Computed values

SrZrO3 [R-3] by rigid-ion Morse (force field) => elastic modulus C44 46.90 GPa, ν_H 0.315, longitudinal sound velocity v_l (polycrystalline) 6.059 km/s, transverse wave speed c_T in a polycrystalline solid 3.148 km/s, Debye temperature (elastic) 421.2 K [lab value: SrZrO3 (Pnma): Poisson's ratio 0.25]
tetragonal CdGa2GeAs4 [I-42m, #121] by DFT (PBEsol) => elastic modulus C44 45.15 GPa, ν_H 0.275, longitudinal sound velocity v_l (polycrystalline) 4.548 km/s, transverse wave speed c_T in a polycrystalline solid 2.534 km/s, Debye temperature (elastic) 291.3 K
tetragonal Sc3Cu2Hg [P4/mmm, #123] by PET-OMAD-S (machine-learned potential) => elastic modulus C44 53.10 GPa, ν_H 0.304, longitudinal sound velocity v_l (polycrystalline) 4.406 km/s, transverse wave speed c_T in a polycrystalline solid 2.338 km/s, Debye temperature (elastic) 297.0 K
trigonal Cd2Zn4S3Se3 [P3m1, #156] by PET-MAD-S 1.6+D3(BJ) (machine-learned potential) => elastic modulus C44 18.76 GPa, ν_H 0.338, longitudinal sound velocity v_l (polycrystalline) 4.324 km/s, transverse wave speed c_T in a polycrystalline solid 2.138 km/s, Debye temperature (elastic) 252.7 K
hexagonal HgZnTe2 [P6_3mc, #186] by Stillinger-Weber (force field) => elastic modulus C44 13.70 GPa, ν_H 0.341, longitudinal sound velocity v_l (polycrystalline) 3.179 km/s, transverse wave speed c_T in a polycrystalline solid 1.562 km/s, Debye temperature (elastic) 166.4 K
hexagonal Mg3La3Pt2Ni [P-62m, #189] by PET-OMat-S (machine-learned potential) => elastic modulus C44 31.18 GPa, ν_H 0.347, longitudinal sound velocity v_l (polycrystalline) 3.545 km/s, transverse wave speed c_T in a polycrystalline solid 1.715 km/s, Debye temperature (elastic) 200.9 K
rhombohedral Cu2ScInO4 [R-3m, #166] by SevenNet-l3i5 (machine-learned potential) => elastic modulus C44 18.78 GPa, ν_H 0.364, longitudinal sound velocity v_l (polycrystalline) 5.713 km/s, transverse wave speed c_T in a polycrystalline solid 2.640 km/s, Debye temperature (elastic) 370.8 K
hexagonal TaMnC [P-62m, #189] by PET-OMat-S (machine-learned potential) => elastic modulus C44 206.3 GPa, ν_H 0.252, longitudinal sound velocity v_l (polycrystalline) 6.617 km/s, transverse wave speed c_T in a polycrystalline solid 3.809 km/s, Debye temperature (elastic) 574.7 K
InAuSn [I4/mmm] by MACE-MPA-0 (machine-learned potential) => elastic modulus C44 1.40 GPa, ν_H 0.448
rhombohedral In3Al5As3Sb5 [R3m, #160], fixed Ga3Al5As3Sb5 cell by PET-OMat-S (machine-learned potential) => elastic modulus C44 22.17 GPa, ν_H 0.337, longitudinal sound velocity v_l (polycrystalline) 4.484 km/s, transverse wave speed c_T in a polycrystalline solid 2.222 km/s, Debye temperature (elastic) 245.5 K
Ba2Al2O5 [P4/mmm], at 20 GPa by rigid-ion Morse (force field) => elastic modulus C44 96.67 GPa, ν_H 0.396, longitudinal sound velocity v_l (polycrystalline) 6.598 km/s, transverse wave speed c_T in a polycrystalline solid 2.740 km/s, Debye temperature (elastic) 404.9 K
cubic FeCo4Pt [F-43m, #216] by DFT (PBEsol) => elastic modulus C44 90.61 GPa, largest atomic spin magnetic moment 2.866 μ_B, ν_H 0.338, longitudinal sound velocity v_l (polycrystalline) 5.414 km/s, transverse wave speed c_T in a polycrystalline solid 2.677 km/s, Debye temperature (elastic) 394.8 K
tetragonal Zn4O3Te [I-42m, #121] by MACE-MPA-0 (machine-learned potential) => elastic modulus C44 48.32 GPa, ν_H 0.336, longitudinal sound velocity v_l (polycrystalline) 4.706 km/s, transverse wave speed c_T in a polycrystalline solid 2.340 km/s, Debye temperature (elastic) 314.2 K
tetragonal V2WGe2 [P4/mbm, #127] by PET-OMat-S (machine-learned potential) => elastic modulus C44 95.44 GPa, ν_H 0.350, longitudinal sound velocity v_l (polycrystalline) 5.167 km/s, transverse wave speed c_T in a polycrystalline solid 2.482 km/s, Debye temperature (elastic) 340.2 K
tetragonal W3CoNi4 [P4/mmm, #123] by PET-OMat-S (machine-learned potential) => elastic modulus C44 141.5 GPa, ν_H 0.340, longitudinal sound velocity v_l (polycrystalline) 4.913 km/s, transverse wave speed c_T in a polycrystalline solid 2.418 km/s, Debye temperature (elastic) 345.4 K
tetragonal CuTlSe2 [P-4m2, #115] by MACE-MPA-0 (machine-learned potential) => elastic modulus C44 12.02 GPa, ν_H 0.380, longitudinal sound velocity v_l (polycrystalline) 2.931 km/s, transverse wave speed c_T in a polycrystalline solid 1.289 km/s, Debye temperature (elastic) 145.1 K
tetragonal Ba2LuWO6 [P4/mmm, #123] by MACE-MPA-0 (machine-learned potential) => elastic modulus C44 60.85 GPa, ν_H 0.267, longitudinal sound velocity v_l (polycrystalline) 5.286 km/s, transverse wave speed c_T in a polycrystalline solid 2.981 km/s, Debye temperature (elastic) 398.8 K
rhombohedral Au2AlFeO4 [R-3m, #166] by DFT (PBEsol) (remark: doubtful) => elastic modulus C44 38.90 GPa, ν_H 0.364, longitudinal sound velocity v_l (polycrystalline) 5.240 km/s, transverse wave speed c_T in a polycrystalline solid 2.425 km/s, Debye temperature (elastic) 366.6 K
rhombohedral Mo3Co3Cu [R3m, #160] by SevenNet-0 (machine-learned potential) => elastic modulus C44 26.42 GPa, ν_H 0.435, longitudinal sound velocity v_l (polycrystalline) 4.662 km/s, transverse wave speed c_T in a polycrystalline solid 1.585 km/s, Debye temperature (elastic) 225.8 K
wurtzite HgS by AM05 => elastic modulus C44 10.87 GPa, ν_H 0.395, longitudinal sound velocity v_l (polycrystalline) 3.197 km/s, transverse wave speed c_T in a polycrystalline solid 1.330 km/s, Debye temperature (elastic) 151.1 K [lab value: HgS (cinnabar, P3121): longitudinal speed of sound 2.4 km/s, transverse speed of sound 1.27 km/s; HgS (phase not stated): Debye temperature 152 K (calorimetric, extrapolated to 0 K)]
cubic NbRhCoCu [F-43m, #216] by DFT (PBEsol) => elastic modulus C44 115.7 GPa, ν_H 0.423
trigonal BaFeSeO6 [P312, #149] by PET-OMat-S+D3(BJ) (machine-learned potential) => elastic modulus C44 38.04 GPa, ν_H 0.335, longitudinal sound velocity v_l (polycrystalline) 5.455 km/s, transverse wave speed c_T in a polycrystalline solid 2.715 km/s, Debye temperature (elastic) 374.4 K
tetragonal NbTiN [P4/nmm, #129], fixed NbCrN cell by MACE-MPA-0 (machine-learned potential) => elastic modulus C44 116.2 GPa, ν_H 0.345, longitudinal sound velocity v_l (polycrystalline) 8.760 km/s, transverse wave speed c_T in a polycrystalline solid 4.262 km/s, Debye temperature (elastic) 634.8 K
trigonal KZnCoH6 [P312, #149] by SevenNet-0+D3(BJ) (machine-learned potential) (remark: doubtful) => elastic modulus C44 13.44 GPa, ν_H 0.292, longitudinal sound velocity v_l (polycrystalline) 4.613 km/s, transverse wave speed c_T in a polycrystalline solid 2.502 km/s, Debye temperature (elastic) 387.9 K
Nb2CSb MAX phase [P63/mmc] by PET-OMat-S (machine-learned potential) => elastic modulus C44 100.5 GPa, ν_H 0.288, longitudinal sound velocity v_l (polycrystalline) 5.823 km/s, transverse wave speed c_T in a polycrystalline solid 3.175 km/s, Debye temperature (elastic) 417.6 K
hexagonal NbCrPt6 [P-6m2, #187] by MACE-MPA-0 (machine-learned potential) => elastic modulus C44 60.40 GPa, ν_H 0.341, longitudinal sound velocity v_l (polycrystalline) 4.429 km/s, transverse wave speed c_T in a polycrystalline solid 2.177 km/s, Debye temperature (elastic) 291.7 K
cubic MgBe3Te4 [P-43m, #215] by DFT (PBEsol) => elastic modulus C44 32.23 GPa, ν_H 0.285, longitudinal sound velocity v_l (polycrystalline) 4.323 km/s, transverse wave speed c_T in a polycrystalline solid 2.369 km/s, Debye temperature (elastic) 269.7 K
Mg2Pb5S5Se2 [R3m] by PET-OMAD-S (machine-learned potential) => elastic modulus C44 43.50 GPa, ν_H 0.287, longitudinal sound velocity v_l (polycrystalline) 3.676 km/s, transverse wave speed c_T in a polycrystalline solid 2.008 km/s, Debye temperature (elastic) 231.0 K
rhombohedral Ti2Ag5 [R-3m, #166] by MACE-MPA-0 (machine-learned potential) => elastic modulus C44 23.14 GPa, ν_H 0.388, longitudinal sound velocity v_l (polycrystalline) 3.737 km/s, transverse wave speed c_T in a polycrystalline solid 1.601 km/s, Debye temperature (elastic) 205.8 K
tetragonal Co4Ni3 [I4/mmm, #139] by PET-OMat-S (machine-learned potential) => elastic modulus C44 138.3 GPa, ν_H 0.271, longitudinal sound velocity v_l (polycrystalline) 5.826 km/s, transverse wave speed c_T in a polycrystalline solid 3.266 km/s, Debye temperature (elastic) 489.5 K
hexagonal Mo [P6/mmm, #191] by EAM (force field) (remark: doubtful: it relaxed to a cell whose proportions differ from the given one's by over 8%) => elastic modulus C44 41.71 GPa, ν_H 0.294, longitudinal sound velocity v_l (polycrystalline) 4.977 km/s, transverse wave speed c_T in a polycrystalline solid 2.687 km/s, Debye temperature (elastic) 347.7 K [lab value: Mo (Im-3m): Poisson's ratio 0.31 (293 K), longitudinal speed of sound 6.44 km/s (polycrystal), transverse speed of sound 3.487 km/s (298 K, quasi-isotropic); Mo (phase not stated): Debye temperature 450 K (limit as T approaches 0 K)]
HfAgSi2 [P4/nmm] by PET-OMat-S (machine-learned potential) => elastic modulus C44 73.46 GPa, ν_H 0.283, longitudinal sound velocity v_l (polycrystalline) 4.897 km/s, transverse wave speed c_T in a polycrystalline solid 2.693 km/s, Debye temperature (elastic) 348.6 K